crystal	space group	functional	result
RbSbO5H4	P-1	r²SCAN	quadrupole coupling size (Sb) 70.4 MHz; highest NQR line (Sb) 19.1 MHz
Mn3B7O13Br	F-43c	r2SCAN+U	quadrupole coupling size (Br) 0.386 MHz; highest NQR line (Br) 0.193 MHz
Ba2InGa3Sn4	P-4m2	r²SCAN	quadrupole coupling size (In) 106 MHz; highest NQR line (In) 17.6 MHz
Pb2PdEu	Cmcm	r²SCAN	quadrupole coupling size (Pd) 50.6 MHz; highest NQR line (Pd) 14.1 MHz; field gradient Vzz (Pb) 26.8 ×10²¹ V/m²; field gradient's asymmetry (Pb) 0.65
Ca2Ba2Sb2S	I4/mmm	r2SCAN+rVV10	quadrupole coupling size (Ca) 5.04 MHz; highest NQR line (Ca) 1.08 MHz; field gradient Vzz (Sb) -4.21 ×10²¹ V/m²; field gradient's asymmetry (Sb) 0.00; quadrupole coupling size (Sb) 55.3 MHz; highest NQR line (Sb) 16.6 MHz
NpCuBiO6	Cc	r2SCAN+U	quadrupole coupling size (Cu) 93.4 MHz; highest NQR line (Cu) 46.7 MHz
RbMgN2H3	Pnma	r2SCAN+rVV10	quadrupole coupling size (Mg) 6.58 MHz; highest NQR line (Mg) 1.90 MHz
EuHfAs2O8	C2	r²SCAN	quadrupole coupling size (Hf) 1620 MHz; highest NQR line (Hf) 344 MHz; field gradient Vzz (As) -7.67 ×10²¹ V/m²; field gradient's asymmetry (As) 0.21; quadrupole coupling size (As) 57.7 MHz; highest NQR line (As) 29.0 MHz